Relaxed structures from a DFT study of Sc on Ga's site at the threading screw (c-type) dislocation in GaN (P63mc)

They can include metastable forms and reference structures, such as a clean host or a free molecule. Learned potentials proposed many of the starting structures, and made any amorphous part.

The defect in the dipole's cell (Ga335N336Sc, charge -2), relaxed in r2SCAN:
672
Lattice="17.5781 -19.2567 2.5678 20.6375 19.2567 -2.5087 0 0 10.3674" pbc="T T T"
N 15.38 13.302 -1.392
N 16.966 10.536 -1.339
N 23.314 10.563 -1.302
N 24.898 13.328 -1.292
N 20.141 10.551 -1.242
N 18.551 13.31 -1.191
N 21.725 13.323 -1.162
N 20.122 16.083 -0.953
N 23.297 16.092 -0.993
Ga 13.749 8.702 -0.917
Ga 26.521 8.729 -0.884
Ga 15.346 11.455 -0.8
Ga 15.342 5.951 -0.657
Ga 24.919 5.988 -0.671
Ga 16.94 8.704 -0.682
Ga 23.329 8.728 -0.664
Ga 24.927 11.476 -0.731
Ga 20.135 8.717 -0.596
Ga 18.538 11.458 -0.619
Ga 21.733 11.47 -0.597
Ga 16.938 14.207 -0.578
Ga 18.538 5.965 -0.506
Ga 21.729 5.979 -0.508
Ga 20.13 14.213 -0.463
Ga 23.324 14.221 -0.511
N 4.251 3.243 -0.256
Ga 16.949 3.214 -0.324
Ga 20.138 3.226 -0.273
Ga 23.318 3.246 -0.337
Ga 18.521 16.958 -0.248
Ga 21.708 16.965 -0.229
Ga 12.197 0.463 0.024
Ga 15.381 0.468 -0.005
Ga 18.562 0.471 0.009
Ga 21.729 0.485 0.02
Ga 24.864 0.519 -0.002
N 32.809 3.209 0.006
N 7.494 3.233 0.052
N 9.263 0.386 0.232
Ga 2.636 2.289 0.227
Ga 5.83 2.288 0.348
Ga 23.378 -2.263 0.387
Ga 34.46 2.264 0.37
N 28.248 -3.17 0.487
Ga 13.825 -2.284 0.483
N 9.051 5.955 0.498
N 31.228 5.964 0.477
Ga 26.559 -2.24 0.62
Ga 31.249 2.215 0.654
N 29.58 3.204 0.658
N 10.62 8.708 0.694
N 29.657 8.729 0.738
Ga 24.978 -5.016 0.787
N 8.949 -3.148 0.776
N 10.737 3.219 0.8
Ga 32.869 5.012 0.846
N 7.431 -5.927 0.919
Ga 12.243 -5.024 0.909
Ga 10.634 -2.244 0.938
Ga 9.051 2.385 0.864
Ga 7.395 5.033 0.868
N 28.062 5.964 0.937
N 12.221 5.948 0.97
N 13.792 8.699 1.038
Ga 10.651 -7.772 1.142
Ga 26.568 -7.779 1.081
N 31.377 -3.162 1.148
Ga 8.986 7.782 1.148
N 26.485 8.731 1.071
Ga 28.151 -4.997 1.188
N 15.392 11.44 1.153
N 24.901 11.495 1.224
N 5.816 -3.165 1.314
N 26.485 3.175 1.348
Ga 29.711 5.013 1.319
N 15.37 5.923 1.3
N 24.899 5.956 1.284
N 16.963 8.688 1.271
N 23.313 8.721 1.29
N 18.557 11.459 1.333
Ga 29.74 -7.786 1.446
Ga 9.064 -4.986 1.363
N 13.801 3.139 1.439
Ga 10.582 5.026 1.387
N 18.549 5.934 1.449
N 21.726 5.948 1.447
N 20.138 8.705 1.357
N 21.727 11.479 1.357
N 16.985 14.213 1.375
N 23.313 14.251 1.444
Ga 7.479 -7.772 1.499
N 34.529 -3.175 1.51
Ga 29.732 -2.195 1.548
Ga 12.163 7.788 1.535
Ga 28.115 7.8 1.549
N 20.143 14.234 1.49
N 16.97 3.167 1.633
N 23.323 3.185 1.619
Ga 13.756 10.538 1.646
Ga 31.327 -5.03 1.684
N 7.165 -0.373 1.662
N 20.147 3.18 1.683
Ga 26.524 10.564 1.718
N 18.558 16.993 1.705
N 21.722 17.001 1.725
Ga 5.879 -5.032 1.784
N 1.031 -0.41 1.848
N 4.169 -0.391 1.803
N 28.225 0.361 1.755
Ga 26.527 5.055 1.822
Ga 15.345 7.783 1.84
Ga 15.371 13.257 1.838
Ga 7.4 -2.255 1.888
N 32.881 -0.378 1.866
N 36.078 -0.412 1.908
Ga 28.125 2.304 1.858
Ga 13.749 5.028 1.868
Ga 24.93 7.81 1.852
Ga 16.951 10.527 1.892
Ga 23.336 10.559 1.928
Ga 24.932 13.317 1.936
N 12.25 0.286 1.98
N 15.411 0.394 1.951
N 18.583 0.419 1.964
N 21.765 0.426 1.976
N 24.962 0.415 1.959
Ga 18.543 7.791 1.998
Ga 21.738 7.804 2.004
Ga 20.143 10.544 1.988
Ga 18.55 13.28 2.037
Ga 32.911 -2.297 2.141
N 29.505 -0.285 2.087
Ga 12.23 2.218 2.054
Ga 16.946 5.042 2.099
Ga 23.334 5.06 2.089
Ga 21.738 13.301 2.067
N 18.616 -16.021 2.245
Ga 4.253 -2.28 2.185
N 2.623 2.352 2.183
Ga 20.142 5.052 2.166
Ga 23.328 16.056 2.234
N 15.404 -16.029 2.296
N 17.015 -2.337 2.281
N 20.205 -2.326 2.265
N 23.407 -2.323 2.346
Ga 8.808 0.345 2.308
Ga 15.378 2.288 2.319
Ga 24.933 2.316 2.288
N 5.806 2.381 2.297
N 34.451 2.351 2.329
Ga 20.136 16.041 2.275
N 13.837 -2.364 2.435
Ga 18.559 2.301 2.4
Ga 21.745 2.31 2.4
N 17.004 -13.289 2.499
N 20.215 -13.283 2.507
N 18.613 -5.072 2.486
N 21.81 -5.063 2.536
N 18.61 -10.548 2.605
N 17.012 -7.814 2.63
N 20.213 -7.807 2.617
N 15.419 -5.082 2.585
N 26.642 -2.345 2.597
Ga 2.607 0.463 2.584
Ga 5.721 0.475 2.581
N 13.793 -13.292 2.653
N 23.426 -13.286 2.687
N 15.405 -10.553 2.684
N 21.816 -10.544 2.683
N 25.008 -5.051 2.742
Ga 17.001 -0.453 2.703
Ga 20.176 -0.445 2.706
Ga 23.361 -0.432 2.734
Ga 34.493 0.449 2.666
Ga 31.367 0.529 2.716
Ga 37.662 0.454 2.658
N 31.236 2.405 2.655
Ga 17.019 -16.974 2.794
N 13.813 -7.817 2.796
N 23.413 -7.799 2.756
Ga 13.844 -0.462 2.756
Ga 26.561 -0.43 2.753
N 8.961 2.27 2.818
N 7.423 5.063 2.821
N 32.848 5.082 2.801
N 12.2 -10.54 2.911
N 25.016 -10.547 2.915
N 12.233 -5.092 2.861
N 10.68 -2.423 2.897
N 26.602 -7.796 3.037
Ga 18.613 -3.202 2.981
Ga 21.799 -3.189 3.018
Ga 4.205 3.214 2.971
Ga 15.419 -14.23 3.121
Ga 18.609 -14.221 3.055
Ga 21.795 -14.219 3.143
N 10.611 -7.774 3.099
N 28.201 -5.063 3.147
Ga 15.443 -3.212 3.069
Ga 10.719 -0.536 3.108
N 9.031 7.771 3.105
Ga 17.017 -11.473 3.235
Ga 20.203 -11.465 3.238
Ga 17.027 -5.963 3.205
Ga 20.207 -5.952 3.184
Ga 24.998 -3.166 3.193
Ga 32.877 3.2 3.215
Ga 15.43 -8.722 3.342
Ga 18.614 -8.714 3.257
Ga 21.797 -8.706 3.323
Ga 23.39 -5.941 3.313
N 9.012 -4.994 3.324
Ga 7.378 3.181 3.265
N 10.627 4.977 3.348
N 29.629 5.032 3.282
Ga 13.828 -11.474 3.387
Ga 23.386 -11.466 3.4
N 29.786 -7.797 3.403
Ga 13.853 -5.976 3.385
Ga 12.302 -3.242 3.365
Ga 24.975 -8.709 3.538
N 7.434 -7.756 3.456
N 29.928 -2.482 3.491
N 12.204 7.756 3.493
N 28.066 7.797 3.505
Ga 12.239 -8.709 3.571
Ga 26.557 -5.949 3.608
N 31.418 -5.087 3.633
N 13.79 10.53 3.602
Ga 10.65 -11.473 3.683
Ga 10.656 -5.937 3.727
N 5.847 -4.982 3.742
Ga 28.19 -3.234 3.712
Ga 8.98 5.928 3.723
Ga 31.288 5.94 3.704
N 26.489 10.564 3.673
N 7.431 -2.173 3.847
N 27.942 2.254 3.816
N 13.796 4.988 3.826
N 26.456 5.044 3.777
N 15.376 7.766 3.795
N 24.894 7.804 3.806
N 16.967 10.534 3.845
N 15.38 13.299 3.791
Ga 9.065 -8.698 3.903
Ga 28.15 -8.711 3.869
Ga 29.623 3.207 3.894
Ga 10.573 8.702 3.922
N 20.144 10.547 3.941
N 23.315 10.561 3.881
N 24.9 13.327 3.892
Ga 29.75 -5.966 4.034
Ga 9.082 -3.167 3.98
N 12.244 2.177 3.999
Ga 10.568 3.141 3.995
N 23.301 5.041 4.041
N 18.552 7.78 3.951
N 21.725 7.794 3.956
Ga 29.703 8.717 3.965
N 18.56 13.297 3.991
N 21.729 13.32 4.021
Ga 7.48 -5.933 4.147
N 33.004 -2.29 4.084
N 4.26 -2.233 4.141
N 16.965 5.013 4.053
N 20.136 5.028 4.119
Ga 29.725 -0.703 4.161
N 24.861 2.283 4.239
Ga 12.153 5.934 4.197
Ga 28.105 5.971 4.164
N 20.132 16.076 4.23
N 23.301 16.09 4.19
N 15.382 2.247 4.273
Ga 13.749 8.701 4.267
Ga 26.522 8.728 4.299
Ga 31.394 -3.301 4.4
N 18.554 2.265 4.354
N 21.719 2.276 4.353
Ga 15.345 11.453 4.383
Ga 5.9 -3.177 4.539
N 2.655 0.503 4.536
N 5.854 0.536 4.513
Ga 15.341 5.951 4.527
Ga 24.918 5.988 4.513
Ga 16.94 8.703 4.501
Ga 23.329 8.727 4.52
Ga 24.928 11.475 4.453
N 34.528 0.497 4.608
N 37.691 0.494 4.61
Ga 26.492 3.257 4.579
Ga 20.136 8.714 4.588
Ga 18.541 11.451 4.565
Ga 21.734 11.468 4.587
Ga 16.948 14.185 4.61
Ga 34.54 -3.245 4.736
N 13.776 -0.511 4.712
N 16.973 -0.492 4.657
N 20.15 -0.483 4.659
N 23.3 -0.48 4.685
N 26.377 -0.486 4.704
N 31.326 0.366 4.685
Ga 13.742 3.2 4.662
Ga 18.538 5.964 4.678
Ga 21.729 5.978 4.676
Ga 20.134 14.208 4.721
Ga 23.326 14.22 4.673
N 17.012 -16.915 4.751
Ga 23.315 3.245 4.846
N 18.597 -3.228 4.935
Ga 7.51 -0.405 4.901
Ga 27.98 0.512 4.928
N 4.252 3.244 4.928
Ga 16.949 3.214 4.86
Ga 20.136 3.226 4.911
Ga 18.532 16.951 4.931
N 18.608 -14.173 5.01
N 15.393 -3.235 5.025
N 21.8 -3.223 4.974
Ga 4.265 -0.449 5.036
Ga 21.714 16.963 4.954
N 15.409 -14.179 5.076
N 21.804 -14.164 5.096
N 20.212 -5.964 5.138
Ga 1.068 -0.461 5.076
Ga 32.954 -0.53 5.055
Ga 36.102 -0.471 5.136
N 10.466 -0.407 5.088
N 17.009 -11.442 5.189
N 20.211 -11.437 5.191
N 18.611 -8.703 5.21
N 17.006 -5.969 5.159
N 25.009 -3.218 5.153
Ga 12.198 0.463 5.207
Ga 15.381 0.467 5.179
Ga 18.561 0.471 5.192
Ga 21.727 0.484 5.202
Ga 24.864 0.516 5.179
N 7.495 3.233 5.236
N 32.832 3.239 5.177
N 13.806 -11.442 5.341
N 15.406 -8.705 5.296
N 21.816 -8.703 5.277
N 13.797 -5.965 5.341
N 23.418 -5.963 5.269
N 12.168 -3.208 5.328
N 23.412 -11.446 5.354
N 9.264 0.386 5.415
Ga 2.638 2.289 5.41
Ga 15.42 -16.06 5.525
Ga 18.605 -16.05 5.473
N 12.2 -8.704 5.528
N 25.016 -8.714 5.495
Ga 17.005 -2.284 5.51
Ga 20.19 -2.278 5.492
Ga 5.83 2.288 5.532
N 10.607 -11.465 5.641
N 26.618 -5.957 5.567
Ga 23.376 -2.263 5.57
Ga 34.466 2.261 5.56
Ga 17.013 -13.303 5.728
Ga 20.196 -13.295 5.736
N 10.592 -5.937 5.686
Ga 18.61 -5.035 5.716
N 28.235 -3.176 5.672
Ga 13.825 -2.284 5.667
N 9.052 5.956 5.682
N 31.228 5.964 5.665
Ga 18.608 -10.545 5.835
N 28.198 -8.724 5.826
Ga 20.205 -7.787 5.847
Ga 15.426 -5.04 5.816
Ga 21.796 -5.028 5.765
Ga 26.554 -2.235 5.805
Ga 31.27 2.322 5.843
N 29.562 3.217 5.845
Ga 13.832 -13.303 5.876
Ga 23.379 -13.3 5.914
Ga 15.425 -10.548 5.913
Ga 21.794 -10.542 5.912
N 9.021 -8.701 5.859
Ga 17.019 -7.792 5.861
N 10.62 8.709 5.878
N 29.655 8.73 5.922
Ga 13.833 -7.793 6.026
Ga 23.39 -7.784 5.985
N 29.79 -5.952 5.991
Ga 24.977 -5.016 5.97
N 8.949 -3.148 5.959
Ga 9.051 2.386 6.047
N 10.737 3.219 5.984
Ga 32.881 5.032 6.037
Ga 24.979 -10.551 6.143
Ga 12.238 -10.548 6.138
N 7.432 -5.927 6.103
Ga 12.243 -5.024 6.092
Ga 10.634 -2.244 6.122
Ga 7.396 5.033 6.051
N 28.055 5.97 6.119
N 12.221 5.949 6.153
N 13.792 8.701 6.222
Ga 10.651 -7.773 6.326
Ga 26.567 -7.781 6.265
N 31.371 -3.161 6.334
Ga 8.986 7.782 6.331
N 26.482 8.734 6.254
N 15.391 11.443 6.336
Ga 28.147 -5.001 6.373
N 24.899 11.497 6.408
Ga 9.065 -4.986 6.547
N 5.817 -3.166 6.498
N 26.47 3.183 6.535
Ga 29.702 5.027 6.51
N 15.37 5.923 6.483
N 24.895 5.96 6.467
N 16.963 8.689 6.455
N 20.137 8.707 6.541
N 23.311 8.723 6.473
N 18.555 11.462 6.519
N 21.726 11.48 6.54
Ga 29.739 -7.787 6.629
N 13.801 3.139 6.622
Ga 10.582 5.027 6.571
N 18.548 5.935 6.632
N 21.724 5.95 6.63
N 16.98 14.22 6.564
N 23.311 14.252 6.628
Ga 7.479 -7.773 6.683
N 34.556 -3.214 6.691
Ga 29.703 -2.202 6.727
Ga 12.163 7.789 6.719
Ga 28.112 7.804 6.733
N 20.141 14.235 6.674
N 7.167 -0.373 6.846
N 16.968 3.167 6.817
N 23.316 3.188 6.802
Ga 13.756 10.539 6.83
Ga 31.327 -5.03 6.866
N 28.12 0.341 6.915
N 20.144 3.182 6.866
Ga 26.523 10.566 6.902
N 18.554 16.992 6.886
N 21.718 17.001 6.909
Ga 5.88 -5.032 6.968
N 33.043 -0.47 6.982
N 1.045 -0.412 7.031
N 4.174 -0.391 6.986
Ga 28.095 2.293 7.041
Ga 26.522 5.061 7.008
Ga 15.345 7.784 7.024
Ga 24.928 7.812 7.036
Ga 15.369 13.259 7.023
Ga 7.401 -2.255 7.072
N 36.118 -0.418 7.092
N 15.41 0.395 7.135
N 18.58 0.419 7.148
N 24.938 0.418 7.142
Ga 13.749 5.028 7.052
Ga 16.95 10.528 7.076
Ga 23.334 10.56 7.112
Ga 24.931 13.318 7.12
N 12.25 0.286 7.164
N 21.756 0.427 7.159
Ga 12.229 2.219 7.238
Ga 18.542 7.792 7.182
Ga 21.736 7.806 7.187
Ga 20.141 10.546 7.172
Ga 18.546 13.285 7.223
Ga 32.95 -2.333 7.318
N 29.389 -0.27 7.266
Ga 16.946 5.043 7.283
Ga 20.14 5.053 7.349
Ga 23.332 5.063 7.272
Ga 21.736 13.302 7.251
N 18.618 -16.02 7.429
Ga 4.255 -2.28 7.369
N 20.203 -2.326 7.448
N 2.626 2.353 7.367
Ga 23.326 16.057 7.418
N 15.407 -16.026 7.483
N 17.014 -2.337 7.464
N 23.404 -2.323 7.53
Ga 8.809 0.346 7.491
Ga 15.377 2.289 7.503
Ga 24.922 2.318 7.472
N 34.455 2.333 7.52
N 5.807 2.381 7.481
Ga 20.131 16.042 7.459
N 13.837 -2.364 7.619
Ga 18.557 2.301 7.584
Ga 21.741 2.311 7.584
N 17.007 -13.287 7.683
N 20.216 -13.282 7.691
N 18.613 -5.072 7.67
N 21.81 -5.064 7.72
Sc 31.322 0.435 7.747
N 13.798 -13.283 7.834
N 18.611 -10.548 7.788
N 17.012 -7.813 7.814
N 20.213 -7.807 7.801
N 15.419 -5.082 7.769
N 26.634 -2.343 7.786
Ga 2.614 0.463 7.769
Ga 5.724 0.475 7.765
Ga 37.681 0.453 7.843
N 31.241 2.438 7.834
N 23.427 -13.286 7.871
N 15.407 -10.55 7.867
N 21.817 -10.544 7.866
N 23.413 -7.799 7.94
N 25.007 -5.052 7.925
Ga 13.843 -0.461 7.94
Ga 16.999 -0.453 7.887
Ga 20.171 -0.445 7.89
Ga 23.349 -0.432 7.917
Ga 26.527 -0.431 7.941
Ga 34.524 0.421 7.852
Ga 17.022 -16.973 7.978
N 13.813 -7.817 7.979
N 12.233 -5.092 8.044
N 8.962 2.271 8.002
N 7.424 5.063 8.005
N 32.859 5.085 7.991
N 12.2 -10.539 8.094
N 25.017 -10.546 8.099
N 10.68 -2.423 8.081
Ga 18.611 -14.221 8.239
N 26.603 -7.793 8.221
Ga 18.612 -3.202 8.164
Ga 21.797 -3.19 8.201
Ga 4.206 3.214 8.155
Ga 15.421 -14.227 8.304
Ga 21.796 -14.219 8.327
N 10.61 -7.773 8.283
N 28.205 -5.053 8.332
Ga 15.442 -3.212 8.252
Ga 10.719 -0.536 8.292
N 9.032 7.772 8.289
Ga 17.018 -11.472 8.419
Ga 20.204 -11.465 8.422
Ga 18.614 -8.713 8.44
Ga 17.027 -5.962 8.389
Ga 20.207 -5.952 8.368
Ga 24.995 -3.169 8.377
Ga 7.379 3.181 8.449
Ga 32.878 3.199 8.414
Ga 15.431 -8.72 8.526
Ga 21.798 -8.706 8.507
Ga 23.389 -5.942 8.497
N 9.011 -4.994 8.508
Ga 12.302 -3.241 8.549
N 10.628 4.977 8.532
N 29.625 5.045 8.467
Ga 13.831 -11.468 8.571
Ga 23.386 -11.465 8.584
N 7.434 -7.755 8.64
N 29.786 -7.795 8.586
Ga 13.853 -5.976 8.568
Ga 24.976 -8.707 8.722
N 29.942 -2.451 8.674
N 12.205 7.757 8.677
N 28.065 7.8 8.69
Ga 12.239 -8.708 8.755
Ga 26.56 -5.944 8.792
N 31.416 -5.084 8.815
N 13.791 10.532 8.786
Ga 10.65 -11.47 8.868
Ga 10.656 -5.936 8.911
N 5.846 -4.981 8.926
Ga 28.196 -3.22 8.897
Ga 8.981 5.929 8.906
Ga 31.29 5.942 8.886
N 26.488 10.566 8.857
N 7.43 -2.173 9.031
N 27.958 2.256 8.993
N 13.796 4.988 9.009
N 26.458 5.045 8.963
N 15.376 7.766 8.979
N 24.894 7.804 8.99
Ga 9.064 -8.697 9.087
Ga 28.151 -8.71 9.053
Ga 29.644 3.213 9.071
N 18.552 7.781 9.135
N 21.724 7.796 9.14
Ga 10.573 8.703 9.105
Ga 29.703 8.717 9.149
Ga 29.75 -5.964 9.218
Ga 9.081 -3.167 9.164
N 12.244 2.177 9.183
Ga 10.568 3.142 9.179
N 16.965 5.014 9.237
N 23.301 5.041 9.225
Ga 7.48 -5.932 9.331
N 32.989 -2.269 9.277
N 4.258 -2.233 9.325
N 20.136 5.029 9.302
Ga 29.705 -0.696 9.402
N 24.866 2.285 9.423
Ga 12.154 5.934 9.38
Ga 28.105 5.975 9.35
N 15.383 2.247 9.457
N 18.555 2.265 9.538
N 21.721 2.276 9.537
Ga 31.395 -3.298 9.58
Ga 5.899 -3.177 9.723
N 2.651 0.502 9.721
N 5.853 0.536 9.698
N 16.974 -0.492 9.841
N 20.151 -0.483 9.844
N 31.285 0.444 9.842
N 34.499 0.48 9.814
N 37.681 0.492 9.797
Ga 13.742 3.2 9.845
Ga 26.501 3.256 9.758
N 17.017 -16.916 9.935
Ga 34.527 -3.228 9.922
N 13.776 -0.511 9.896
N 23.302 -0.479 9.87
N 26.386 -0.477 9.9
N 18.598 -3.228 10.119
Ga 7.508 -0.406 10.085
Ga 27.977 0.532 10.135
N 18.61 -14.172 10.193
N 15.393 -3.235 10.208
N 21.801 -3.223 10.158
Ga 4.263 -0.449 10.22
N 15.411 -14.18 10.259
N 21.805 -14.164 10.28
N 17.007 -5.968 10.343
N 20.212 -5.964 10.322
N 25.012 -3.217 10.337
Ga 1.062 -0.461 10.261
Ga 32.882 -0.486 10.256
Ga 36.09 -0.476 10.32
N 10.465 -0.407 10.273
N 17.009 -11.442 10.373
N 20.211 -11.436 10.375
N 18.612 -8.703 10.393
N 13.809 -11.44 10.525
N 23.413 -11.446 10.538
N 15.407 -8.705 10.48
N 21.816 -8.703 10.461
N 13.797 -5.965 10.524
N 23.419 -5.962 10.453
N 12.168 -3.208 10.512
Ga 15.421 -16.063 10.706
Ga 18.607 -16.049 10.657
N 12.201 -8.703 10.711
N 25.017 -8.713 10.678
Ga 17.005 -2.284 10.693
Ga 20.191 -2.278 10.676
N 10.609 -11.463 10.824
N 26.62 -5.954 10.751
Ga 17.015 -13.304 10.912
Ga 20.197 -13.294 10.92
N 10.592 -5.937 10.87
Ga 18.61 -5.035 10.9
Ga 21.797 -5.028 10.949
Ga 18.609 -10.545 11.019
N 9.021 -8.7 11.043
N 28.199 -8.723 11.01
Ga 17.019 -7.792 11.045
Ga 20.205 -7.787 11.031
Ga 15.426 -5.04 10.999
Ga 13.838 -13.3 11.064
Ga 23.38 -13.3 11.098
Ga 15.426 -10.547 11.097
Ga 21.795 -10.541 11.096
Ga 13.833 -7.793 11.21
Ga 23.391 -7.784 11.169
N 29.792 -5.951 11.175
Ga 12.239 -10.547 11.322
Ga 24.98 -10.55 11.326
